compound  symmetry  system  experimental value  functional  remark  result
Ag23PbHgO4(PO4)7  P1  -  -  r2SCANh  -  energy relative to competing phases 50 meV per atom
SrAg2SiS4  I222  -  SrAg2SiS4 (tetragonal, I-42m): band gap = 2.08 eV  HSE  -  calculated band-gap energy 1.7 eV
LiThBiTe  P-3m1  -  -  r2SCAN+D4  -  compression modulus 26 GPa
Ag2Pt3HfSe6  P-3m1  -  -  r2SCAN+rVV10  -  theoretical density 9.68 g cm⁻³; energy relative to competing phases 30 meV per atom; cohesive energy of the solid 4.57 eV per atom
As2S5  Fdd2  -  -  r2SCAN+rVV10  -  net magnetic moment μ 0.0 μ_B/atom
CeGaO3  Pnma  -  -  r²SCAN  the magnetic order is undecided  largest atomic magnetic moment 0.94 μ_B; magnetisation μ_0M 0.20 T; ferromagnetic stabilization energy relative to the lowest competing magnetic order 0.0 meV per magnetic atom
GeAs2O7  P2_1/c  -  -  HSE  -  calculated band-gap energy 4.6 eV
Ni3Pt13Cu2  P31m  -  -  r²SCAN  -  shear modulus 80 GPa; Young's modulus 216 GPa
K2NiSnSe4  I4/mcm  -  -  HSE  -  calculated band-gap energy 2.3 eV
KB4CN3  P6_3/mmc  neutral point defect V_N  -  r²SCAN  -  change in total cell magnetization due to one vacancy 1 μ_B
α-manganese monosulfide  -  -  bulk modulus = 72 GPa  r²SCAN  -  compression modulus 84 GPa
ThTi6S14  R-3  -  -  HSE06+D3  -  calculated band-gap energy 1.1 eV
Zr3WOs3  R-3  -  -  the RPA on formation and cohesion (on r2SCAN's orbitals)  from hcp Zr  random-phase-approximation (RPA) formation energy -0.37 eV per atom
K4MgCrMo2O12  P-3  -  -  HSE  -  calculated minimum vertical gap between the valence and conduction bands 3.84 eV
CaPb2ZnTe2O12  P-3  (0001) surface  -  r2SCAN+rVV10  -  semi-local DFT ionization potential (IP) 8.41 eV; electron affinity χ from a semilocal functional 6.74 eV
Mg2NbN3  C2/c  -  -  HSE  -  volume per atom 12 A^3/atom